Computed values

Sr₂FeTiO₆ (P4/mmm, #123); r2SCAN+U; formation energy per atom -2.84 eV atom⁻¹
InP (Pa3̄, #205); DFT-PBEsol; formation energy per atom -0.10 eV atom⁻¹; vs measured: InP (F-43m): formation enthalpy -88.7 kJ/mol, or -0.46 eV/atom (298 K)
PtTe (R-3m); DFT-r2SCAN; formation energy per atom -0.38 eV atom⁻¹
K₅Na₁₃Ba₉O₁₈ (P31m, #157); r2SCAN+rVV10; formation energy per atom -1.91 eV atom⁻¹
InAl(BO₃)₂ (R3̄, #148); DFT-HSE06; formation energy per atom -2.49 eV atom⁻¹
Rb₂Au (P4₂/mnm, #136); DFT-r2SCAN; formation energy per atom -0.16 eV atom⁻¹
Bi₁₆Te₂₃ (P3̄m1, #164); r2SCAN+rVV10; formation energy per atom -0.24 eV atom⁻¹
Li₄AlO₂ (R3̄m, #166); DFT-r2SCAN; formation energy per atom -1.63 eV atom⁻¹
Cu₂ZnTiS₄ (I4̄2m, #121); DFT-HSE06; formation energy per atom -0.89 eV atom⁻¹
Si₄N₅ (C2/m, #12); DFT-r2SCAN; formation energy per atom -1.16 eV atom⁻¹
Lu₆Rh₈O₂₁ (C2/c, #15); DFT-r2SCAN; formation energy per atom -2.15 eV atom⁻¹
SnB₆ (R3̄m, #166); DFT-r2SCAN; formation energy per atom 0.21 eV atom⁻¹
Ba₃Nb₄O₁₃ (P4/mmm, #123); DFT-r2SCAN; formation energy per atom -3.04 eV atom⁻¹
NbPo₂ (P6₃/mmc, #194), NSP calculation; r2SCAN+rVV10; formation energy per atom -0.21 eV atom⁻¹
Mg6PdTi5Br36 (P321); HSEsol; formation energy per atom -1.34 eV atom⁻¹
Ni₇Rh₂O₁₀ (P1̄, #2); r2SCAN+U; formation energy per atom -1.11 eV atom⁻¹
Hf₃TaCu₃Pb (I4/mmm, #139); DFT-r2SCAN; formation energy per atom -0.01 eV atom⁻¹
W₁₀S₁₉ (Pmc2₁, #26); r2SCAN+rVV10; formation energy per atom -0.86 eV atom⁻¹
NaLi₁₁CuAu₅Sn₆ (P3m1, #156); r2SCAN+rVV10; formation energy per atom -0.47 eV atom⁻¹
LaMoN₃ (R3c, #161); DFT-r2SCAN; formation energy per atom -1.10 eV atom⁻¹
BaB₂S (P4/mmm, #123); DFT-r2SCAN; formation energy per atom -1.21 eV atom⁻¹
CuAl2Cr3S8 (R3m); DFT-r2SCAN; formation energy per atom -1.10 eV atom⁻¹
Sr3Ge4 (Cmcm); DFT-r2SCAN; formation energy per atom -0.59 eV atom⁻¹
LiCu₄Mg₉BeAl₅Te₂₀ (P1, #1); r2SCAN+rVV10; formation energy per atom -0.71 eV atom⁻¹
La₁₆Ir₁₅AsO₄₈ (P1, #1); r2SCANh; formation energy per atom -2.27 eV atom⁻¹
Zn4Sb5I (I-4); r2SCAN+rVV10; formation energy per atom -0.12 eV atom⁻¹
type-I clathrate Ba₄Zn₃Si₂₀; DFT-r2SCAN; formation energy per atom -0.26 eV atom⁻¹
Zr₃TiO₈ (Ia3̄, #206); DFT-r2SCAN; formation energy per atom -3.54 eV atom⁻¹
Lu₃MgAs₃Te (P4/nmm, #129); r2SCAN+rVV10; formation energy per atom -1.51 eV atom⁻¹
LiIn2GaSb2Te2 (P-4m2); r2SCAN+rVV10; formation energy per atom -0.46 eV atom⁻¹
Mg₂Pa₂O₇ (Fd3̄m, #227); DFT-r2SCAN; formation energy per atom -3.38 eV atom⁻¹
Rh₄Al₃Sn₂ (I4/mmm, #139); DFT-r2SCAN; formation energy per atom -0.80 eV atom⁻¹